DFT results

A C atom (in C10H8Co; bonded to 2 C and Co, and to 2 Co of the surface; one of 2 alike) of reacted CoCp2 (split into C10H8Co (on Co) and 2 × H (on Co)) on bare Co(0001) slab (areal coverage of 1.19 per square nanometer) was studied in PBEsol ΔSCF on r2SCAN+rVV10 geometries (remark: its lab check passed, but had no case like this; other products may be lower), where its core-level C 1s binding energy (from the Fermi level, calibrated to one measured line) equals 284.37 eV.
Within r2SCAN ΔSCF on r2SCAN+rVV10 geometries, a C atom (bonded to 3 H, and to Si of the surface) of intact adsorbed CH3 on CoSi2(111) without adsorbates, its outer trilayer consisting of one Co plane between two Si planes (areal coverage of 0.91 per square nanometer) (remark: its lab check passed, but had no case like this) is found to have a core-level C 1s binding energy (from the Fermi level, calibrated to one measured line) of 283.17 eV.